Relaxed structures from a DFT study of interstitial H near the interface of pseudomorphic Al0.5Ga0.5N on GaN(0001)

They can include metastable forms and reference structures, such as a clean host or a free molecule. Learned potentials proposed many of the starting structures, and made any amorphous part.

A periodic cell (Al80Ga240HN320, net moment 1 μB), relaxed in HSE06:
641
Lattice="12.7344 11.0283 0 -12.7344 11.0283 0 0 0 25.6158" pbc="T T T"
N 0 1.839 0.723
N -4.778 4.594 0.681
N -1.591 4.597 0.724
N 1.589 4.595 0.678
N 4.777 4.597 0.724
N -6.37 7.351 0.681
N -3.182 7.354 0.726
N -0.004 7.352 0.679
N 3.186 7.355 0.723
N 6.364 7.351 0.681
N -11.141 10.11 0.724
N -7.962 10.107 0.679
N -4.774 10.111 0.725
N -1.595 10.109 0.681
N 1.593 10.111 0.725
N 4.773 10.109 0.681
N 7.96 10.111 0.725
N 11.139 10.107 0.679
N -9.553 12.865 0.678
N -6.365 12.868 0.724
N -3.186 12.866 0.681
N 0.001 12.868 0.726
N 3.181 12.866 0.681
N 6.368 12.868 0.725
N 9.547 12.866 0.679
N -4.778 15.622 0.681
N -1.591 15.625 0.726
N 1.589 15.623 0.681
N 4.777 15.625 0.726
N -3.183 18.382 0.726
N -0.003 18.38 0.681
N 3.185 18.382 0.726
Ga -3.189 3.673 1.333
Ga 0.004 3.68 1.343
Ga 3.179 3.674 1.329
Ga -4.781 6.43 1.334
Ga -1.587 6.436 1.347
Ga 1.586 6.433 1.329
Ga 4.779 6.436 1.347
Ga -9.547 9.194 1.347
Ga -6.373 9.187 1.333
Ga -3.179 9.193 1.347
Ga -0.006 9.188 1.333
Ga 3.188 9.194 1.347
Ga 6.361 9.188 1.334
Ga 9.555 9.193 1.347
Ga -11.138 11.95 1.343
Ga -7.963 11.943 1.33
Ga -1.597 11.945 1.334
Ga 4.769 11.945 1.334
Ga 11.135 11.943 1.329
Ga -4.771 11.95 1.347
Ga 1.596 11.951 1.347
Ga 7.963 11.95 1.347
Ga -6.363 14.707 1.347
Ga -3.189 14.702 1.334
Ga 0.004 14.708 1.347
Ga 3.178 14.702 1.334
Ga 6.371 14.708 1.347
Ga -4.781 17.459 1.334
Ga -1.588 17.465 1.347
Ga 1.586 17.459 1.334
Ga 4.78 17.465 1.347
Ga -0.006 20.216 1.334
N -3.186 3.675 3.295
N 0 3.678 3.297
N 3.181 3.675 3.289
N -4.777 6.432 3.295
N -1.59 6.434 3.303
N 1.589 6.438 3.289
N 4.776 6.434 3.303
N -9.55 9.192 3.304
N -6.369 9.188 3.295
N -3.182 9.191 3.304
N -0.003 9.191 3.295
N 3.185 9.193 3.303
N 6.364 9.189 3.295
N 9.551 9.191 3.303
N -11.142 11.948 3.297
N -7.957 11.944 3.289
N -4.773 11.948 3.303
N -1.594 11.947 3.295
N 1.593 11.949 3.303
N 4.772 11.947 3.295
N 7.959 11.948 3.303
N 11.135 11.944 3.289
N -6.367 14.705 3.303
N -3.187 14.704 3.295
N 0.001 14.706 3.304
N 3.181 14.704 3.295
N 6.368 14.706 3.304
N -4.779 17.46 3.295
N -1.591 17.463 3.304
N 1.589 17.461 3.295
N 4.776 17.463 3.304
N -0.003 20.218 3.295
Ga -0.006 1.835 3.918
Ga -4.775 4.596 3.934
Ga -1.593 4.594 3.931
Ga 1.592 4.6 3.921
Ga 4.772 4.594 3.93
Ga -6.366 7.352 3.934
Ga -3.185 7.352 3.931
Ga 0 7.354 3.933
Ga 3.182 7.353 3.929
Ga 6.367 7.353 3.934
Ga -11.144 10.11 3.93
Ga -7.958 10.109 3.933
Ga -4.777 10.109 3.931
Ga -1.592 10.111 3.934
Ga 1.59 10.11 3.931
Ga 4.776 10.111 3.934
Ga 7.957 10.109 3.931
Ga 11.141 10.109 3.933
Ga -9.547 12.865 3.921
Ga -6.368 12.865 3.929
Ga -3.183 12.867 3.934
Ga -0.002 12.867 3.931
Ga 3.183 12.868 3.934
Ga 6.365 12.866 3.931
Ga 9.55 12.866 3.933
Ga -4.776 15.624 3.934
Ga -1.594 15.623 3.931
Ga 1.592 15.625 3.934
Ga 4.774 15.623 3.931
Ga -3.186 18.38 3.931
Ga 0 18.381 3.935
Ga 3.182 18.38 3.931
N -0.021 1.827 5.87
N -4.775 4.595 5.893
N -1.591 4.594 5.892
N 1.591 4.617 5.872
N 4.772 4.594 5.892
N -6.367 7.351 5.893
N -3.184 7.352 5.891
N -0.003 7.357 5.892
N 3.184 7.356 5.89
N 6.366 7.352 5.893
N -11.144 10.111 5.892
N -7.957 10.105 5.892
N -4.776 10.109 5.891
N -1.593 10.111 5.892
N 1.59 10.11 5.891
N 4.775 10.111 5.892
N 7.957 10.109 5.891
N 11.139 10.105 5.892
N -9.532 12.856 5.872
N -6.364 12.866 5.89
N -3.183 12.867 5.892
N -0.001 12.867 5.891
N 3.182 12.867 5.892
N 6.364 12.867 5.891
N 9.545 12.866 5.892
N -4.777 15.623 5.893
N -1.593 15.624 5.891
N 1.591 15.624 5.893
N 4.774 15.623 5.891
N -3.186 18.379 5.891
N -0.001 18.381 5.893
N 3.182 18.381 5.891
Ga -3.183 3.676 6.525
Ga 0.005 3.672 6.518
Ga 3.176 3.673 6.519
Ga -4.775 6.433 6.525
Ga -1.592 6.433 6.524
Ga 1.591 6.442 6.521
Ga 4.773 6.433 6.524
Ga -9.552 9.191 6.525
Ga -6.366 9.188 6.525
Ga -3.185 9.19 6.524
Ga -0.002 9.193 6.525
Ga 3.183 9.193 6.525
Ga 6.366 9.191 6.525
Ga 9.547 9.188 6.525
Ga -7.953 11.944 6.522
Ga -4.774 11.947 6.524
Ga -1.592 11.948 6.525
Ga 1.59 11.948 6.525
Ga 4.774 11.949 6.525
Ga 7.955 11.947 6.524
Ga 11.134 11.944 6.521
Ga -11.144 11.955 6.518
Ga -6.37 14.704 6.524
Ga -3.184 14.705 6.525
Ga -0.001 14.705 6.524
Ga 3.183 14.705 6.525
Ga 6.366 14.704 6.524
Ga -4.777 17.461 6.525
Ga -1.594 17.461 6.524
Ga 1.591 17.462 6.525
Ga 4.774 17.461 6.524
Ga -0.001 20.22 6.525
H 1.589 2.757 7.429
N -3.19 3.677 8.484
N -0.019 3.686 8.503
N 3.199 3.686 8.501
N -4.777 6.434 8.483
N -1.596 6.437 8.486
N 1.591 6.435 8.482
N 4.776 6.437 8.486
N -9.551 9.185 8.486
N -6.368 9.19 8.483
N -3.186 9.192 8.485
N -0.001 9.191 8.483
N 3.182 9.191 8.485
N 6.367 9.193 8.483
N 9.549 9.19 8.485
N -11.144 11.928 8.503
N -7.959 11.947 8.482
N -4.777 11.948 8.485
N -1.593 11.948 8.483
N 1.59 11.947 8.485
N 4.774 11.948 8.483
N 7.957 11.948 8.485
N 11.14 11.947 8.482
N -6.364 14.705 8.486
N -3.183 14.704 8.482
N -0.001 14.704 8.485
N 3.182 14.704 8.483
N 6.364 14.704 8.485
N -4.776 17.462 8.483
N -1.595 17.46 8.485
N 1.591 17.461 8.483
N 4.775 17.46 8.485
N -0.003 20.214 8.484
Ga -0.008 1.834 9.127
Ga -4.779 4.596 9.116
Ga -1.61 4.603 9.127
Ga 1.591 4.602 9.124
Ga 4.788 4.603 9.126
Ga -6.368 7.353 9.116
Ga -3.188 7.355 9.119
Ga -0.001 7.354 9.116
Ga 3.182 7.352 9.119
Ga 6.369 7.356 9.116
Ga -11.145 10.091 9.127
Ga -7.959 10.109 9.116
Ga -4.779 10.109 9.118
Ga -1.592 10.111 9.116
Ga 1.589 10.109 9.118
Ga 4.775 10.111 9.116
Ga 7.957 10.109 9.118
Ga 11.142 10.109 9.116
Ga -9.545 12.864 9.124
Ga -6.369 12.866 9.119
Ga -3.183 12.867 9.116
Ga -0.002 12.866 9.118
Ga 3.183 12.867 9.116
Ga 6.364 12.866 9.118
Ga 9.549 12.867 9.116
Ga -4.772 15.624 9.116
Ga -1.594 15.622 9.118
Ga 1.591 15.623 9.116
Ga 4.772 15.622 9.118
Ga -3.186 18.38 9.119
Ga -0.002 18.378 9.116
Ga 3.183 18.376 9.119
N -0.005 1.836 11.084
N -4.776 4.597 11.074
N -1.6 4.596 11.085
N 1.592 4.598 11.078
N 4.776 4.596 11.085
N -6.367 7.353 11.073
N -3.188 7.352 11.079
N 0 7.353 11.074
N 3.18 7.351 11.079
N 6.369 7.354 11.074
N -11.147 10.103 11.085
N -7.959 10.11 11.074
N -4.78 10.108 11.079
N -1.591 10.111 11.073
N 1.588 10.108 11.079
N 4.776 10.111 11.073
N 7.956 10.108 11.079
N 11.144 10.11 11.074
N -9.549 12.867 11.079
N -6.371 12.865 11.079
N -3.183 12.867 11.073
N -0.004 12.865 11.079
N 3.184 12.867 11.073
N 6.363 12.865 11.079
N 9.551 12.868 11.074
N -4.774 15.625 11.074
N -1.595 15.621 11.079
N 1.592 15.624 11.073
N 4.771 15.621 11.079
N -3.187 18.379 11.079
N 0 18.38 11.074
N 3.18 18.378 11.079
Ga -3.19 3.675 11.719
Ga -0.002 3.678 11.707
Ga 3.182 3.676 11.718
Ga -4.78 6.432 11.717
Ga -1.593 6.437 11.709
Ga 1.588 6.434 11.719
Ga 4.777 6.437 11.709
Ga -9.549 9.189 11.709
Ga -6.371 9.189 11.716
Ga -3.184 9.192 11.706
Ga -0.004 9.189 11.716
Ga 3.184 9.192 11.705
Ga 6.364 9.19 11.716
Ga 9.551 9.191 11.706
Ga -11.142 11.946 11.707
Ga -7.961 11.945 11.719
Ga -4.775 11.949 11.706
Ga -1.596 11.946 11.716
Ga 1.592 11.948 11.705
Ga 4.772 11.946 11.716
Ga 7.959 11.949 11.706
Ga 11.137 11.945 11.719
Ga -6.364 14.705 11.708
Ga -3.187 14.703 11.717
Ga 0.001 14.705 11.706
Ga 3.18 14.703 11.716
Ga 6.367 14.705 11.706
Ga -4.779 17.46 11.717
Ga -1.592 17.462 11.706
Ga 1.588 17.46 11.717
Ga 4.776 17.462 11.706
Ga -0.005 20.215 11.719
N -3.216 3.659 13.686
N 0.029 3.694 13.661
N 3.153 3.659 13.685
N -4.807 6.416 13.684
N 1.56 6.417 13.685
N -1.563 6.452 13.662
N 4.805 6.452 13.662
N -9.521 9.208 13.662
N -6.398 9.173 13.684
N -3.154 9.208 13.66
N -0.031 9.173 13.684
N 3.213 9.208 13.66
N 6.336 9.173 13.684
N 9.58 9.208 13.66
N -7.99 11.93 13.686
N -1.623 11.93 13.684
N 4.744 11.93 13.684
N 11.111 11.93 13.686
N -11.113 11.965 13.661
N -4.746 11.965 13.66
N 1.621 11.965 13.66
N 7.988 11.965 13.66
N -6.337 14.722 13.662
N -3.215 14.687 13.684
N 0.03 14.722 13.66
N 3.152 14.687 13.684
N 6.397 14.722 13.661
N -4.807 17.444 13.684
N 1.56 17.444 13.684
N -1.562 17.479 13.661
N 4.805 17.479 13.661
N -0.032 20.201 13.686
Ga 0.001 1.84 14.279
Al -4.778 4.595 14.266
Ga -1.591 4.597 14.279
Al 1.59 4.595 14.266
Ga 4.777 4.597 14.279
Al -6.37 7.352 14.265
Ga -3.183 7.354 14.28
Al -0.002 7.352 14.267
Ga 3.185 7.354 14.28
Al 6.365 7.352 14.266
Ga -11.141 10.11 14.279
Al -7.961 10.109 14.267
Ga -4.774 10.111 14.279
Al -1.594 10.109 14.265
Ga 1.593 10.111 14.278
Al 4.773 10.109 14.265
Ga 7.96 10.111 14.279
Al 11.14 10.109 14.267
Al -9.553 12.866 14.266
Ga -6.365 12.868 14.28
Al -3.186 12.866 14.265
Ga 0.001 12.868 14.279
Al 3.181 12.866 14.265
Ga 6.368 12.868 14.279
Al 9.548 12.866 14.267
Al -4.777 15.623 14.266
Ga -1.59 15.625 14.279
Al 1.59 15.623 14.265
Ga 4.777 15.625 14.279
Ga -3.182 18.382 14.279
Al -0.002 18.379 14.266
Ga 3.185 18.381 14.28
N 0.028 1.855 16.237
N -4.809 4.577 16.162
N -1.564 4.612 16.237
N 1.558 4.577 16.162
N 4.803 4.612 16.237
N -6.401 7.334 16.162
N -0.033 7.334 16.162
N 6.334 7.334 16.162
N -3.156 7.369 16.238
N 3.211 7.369 16.238
N -11.115 10.126 16.237
N -7.992 10.091 16.163
N -4.748 10.126 16.237
N -1.625 10.091 16.162
N 1.62 10.126 16.237
N 4.742 10.091 16.162
N 7.987 10.126 16.237
N 11.109 10.091 16.163
N -9.584 12.848 16.162
N -3.217 12.848 16.162
N 3.15 12.848 16.162
N 9.517 12.848 16.163
N -6.339 12.883 16.238
N 0.028 12.883 16.237
N 6.395 12.883 16.237
N -4.808 15.605 16.162
N -1.564 15.64 16.237
N 1.558 15.605 16.162
N 4.803 15.64 16.237
N -3.156 18.397 16.237
N -0.033 18.362 16.163
N 3.211 18.397 16.238
Ga -3.194 3.671 16.805
Al 0.004 3.679 16.801
Ga 3.173 3.671 16.805
Ga -4.786 6.428 16.806
Al -1.588 6.437 16.801
Ga 1.582 6.428 16.805
Al 4.78 6.437 16.801
Al -9.546 9.193 16.801
Ga -6.377 9.185 16.806
Al -3.179 9.194 16.801
Ga -0.01 9.185 16.805
Al 3.188 9.194 16.801
Ga 6.357 9.185 16.805
Al 9.555 9.194 16.801
Ga -7.969 11.942 16.806
Ga -1.602 11.942 16.805
Ga 4.765 11.942 16.805
Ga 11.132 11.942 16.806
Al -11.138 11.951 16.801
Al -4.771 11.951 16.801
Al 1.596 11.951 16.801
Al 7.963 11.951 16.801
Al -6.363 14.708 16.801
Ga -3.194 14.699 16.805
Al 0.004 14.708 16.801
Ga 3.173 14.699 16.805
Al 6.371 14.708 16.801
Ga -4.785 17.457 16.806
Al -1.588 17.465 16.801
Ga 1.582 17.456 16.806
Al 4.78 17.465 16.801
Ga -0.01 20.213 16.805
N 0.033 3.696 18.695
N -1.559 6.453 18.695
N 4.809 6.453 18.695
N -9.518 9.21 18.695
N -3.15 9.21 18.695
N 3.217 9.21 18.695
N 9.584 9.21 18.695
N -11.109 11.967 18.695
N -4.742 11.967 18.696
N 1.625 11.967 18.695
N 7.992 11.967 18.696
N -6.334 14.724 18.695
N 0.033 14.724 18.695
N 6.4 14.724 18.695
N -1.559 17.481 18.696
N 4.809 17.481 18.696
N -3.216 3.658 18.765
N 3.151 3.658 18.764
N -4.808 6.415 18.765
N 1.559 6.415 18.764
N -6.399 9.172 18.765
N -0.032 9.172 18.765
N 6.335 9.172 18.765
N -7.991 11.929 18.765
N -1.624 11.929 18.764
N 4.743 11.929 18.764
N 11.11 11.929 18.765
N -3.216 14.686 18.765
N 3.151 14.686 18.765
N -4.808 17.444 18.765
N 1.559 17.443 18.765
N -0.032 20.2 18.765
Ga 0.008 1.843 19.334
Al -4.782 4.592 19.333
Ga -1.584 4.6 19.334
Al 1.585 4.592 19.333
Ga 4.783 4.6 19.334
Al -6.374 7.349 19.333
Al -0.006 7.349 19.333
Al 6.361 7.349 19.333
Ga -3.176 7.357 19.334
Ga 3.191 7.357 19.334
Ga -11.135 10.114 19.334
Al -7.965 10.106 19.333
Ga -4.768 10.114 19.334
Al -1.598 10.106 19.333
Ga 1.599 10.115 19.334
Al 4.769 10.106 19.333
Ga 7.966 10.114 19.334
Al 11.136 10.106 19.333
Al -9.557 12.863 19.333
Ga -6.36 12.871 19.334
Al -3.19 12.863 19.333
Ga 0.008 12.871 19.334
Al 3.177 12.863 19.333
Ga 6.375 12.871 19.334
Al 9.544 12.863 19.333
Al -4.782 15.62 19.333
Ga -1.584 15.628 19.334
Al 1.585 15.62 19.333
Ga 4.783 15.628 19.334
Ga -3.176 18.386 19.334
Al -0.006 18.377 19.333
Ga 3.191 18.385 19.334
N -4.811 4.575 21.226
N 1.556 4.575 21.225
N -6.403 7.332 21.226
N -0.036 7.333 21.225
N 6.332 7.332 21.226
N -7.995 10.089 21.225
N -1.628 10.09 21.226
N 4.74 10.09 21.226
N 11.107 10.089 21.225
N -9.586 12.846 21.225
N -3.219 12.847 21.226
N 3.148 12.847 21.226
N 9.515 12.846 21.226
N -4.811 15.604 21.226
N 1.556 15.603 21.226
N -0.036 18.36 21.226
N 0.03 1.856 21.295
N -1.562 4.613 21.295
N 4.805 4.613 21.295
N -3.154 7.37 21.295
N 3.213 7.37 21.295
N -11.113 10.127 21.295
N -4.746 10.127 21.295
N 1.621 10.127 21.295
N 7.989 10.127 21.295
N -6.337 12.884 21.295
N 0.03 12.884 21.295
N 6.397 12.884 21.295
N -1.562 15.641 21.295
N 4.805 15.641 21.295
N -3.154 18.398 21.295
N 3.213 18.398 21.295
Ga -3.195 3.671 21.863
Al 0.004 3.68 21.864
Ga 3.173 3.671 21.863
Ga -4.786 6.428 21.863
Al -1.587 6.437 21.864
Ga 1.581 6.428 21.863
Al 4.78 6.437 21.864
Al -9.546 9.193 21.864
Ga -6.378 9.185 21.863
Al -3.179 9.194 21.865
Ga -0.011 9.185 21.863
Al 3.188 9.194 21.864
Ga 6.356 9.185 21.863
Al 9.555 9.194 21.864
Ga -7.97 11.942 21.863
Ga -1.603 11.942 21.863
Ga 4.764 11.942 21.863
Ga 11.132 11.942 21.863
Al -11.138 11.951 21.864
Al -4.771 11.951 21.864
Al 1.596 11.951 21.865
Al 7.963 11.951 21.864
Al -6.362 14.708 21.864
Ga -3.194 14.699 21.863
Al 0.005 14.708 21.865
Ga 3.173 14.699 21.864
Al 6.372 14.708 21.865
Ga -4.786 17.456 21.863
Al -1.587 17.465 21.865
Ga 1.581 17.456 21.863
Al 4.78 17.465 21.865
Ga -0.011 20.213 21.863
N -3.218 3.657 23.821
N 0.034 3.697 23.759
N 3.149 3.657 23.821
N -4.81 6.414 23.822
N 1.557 6.415 23.821
N -1.557 6.454 23.759
N 4.81 6.454 23.759
N -9.516 9.211 23.759
N -6.401 9.171 23.822
N -3.149 9.211 23.76
N -0.035 9.172 23.821
N 3.218 9.211 23.759
N 6.333 9.171 23.822
N 9.585 9.211 23.759
N -7.993 11.928 23.821
N -1.626 11.928 23.822
N 4.741 11.928 23.822
N 11.108 11.928 23.821
N -11.108 11.968 23.759
N -4.74 11.968 23.759
N 1.626 11.968 23.76
N 7.993 11.968 23.759
N -6.332 14.725 23.759
N -3.218 14.685 23.822
N 0.035 14.725 23.76
N 3.149 14.685 23.822
N 6.402 14.725 23.76
N -4.81 17.442 23.822
N 1.557 17.442 23.822
N -1.557 17.482 23.76
N 4.81 17.482 23.76
N -0.034 20.199 23.821
Ga 0.005 1.841 24.387
Al -4.78 4.594 24.397
Ga -1.587 4.599 24.387
Al 1.588 4.594 24.395
Ga 4.781 4.599 24.387
Al -6.371 7.35 24.398
Ga -3.179 7.356 24.389
Al -0.005 7.351 24.396
Ga 3.189 7.356 24.387
Al 6.363 7.351 24.397
Ga -11.138 10.112 24.387
Al -7.963 10.107 24.396
Ga -4.771 10.113 24.389
Al -1.596 10.108 24.397
Ga 1.597 10.113 24.389
Al 4.771 10.108 24.397
Ga 7.964 10.113 24.389
Al 11.138 10.107 24.396
Al -9.555 12.864 24.395
Ga -6.362 12.87 24.387
Al -3.188 12.865 24.397
Ga 0.005 12.87 24.389
Al 3.179 12.865 24.398
Ga 6.372 12.87 24.389
Al 9.546 12.865 24.396
Al -4.78 15.622 24.397
Ga -1.587 15.627 24.389
Al 1.588 15.622 24.398
Ga 4.78 15.627 24.389
Ga -3.179 18.384 24.389
Al -0.004 18.379 24.398
Ga 3.188 18.384 24.389
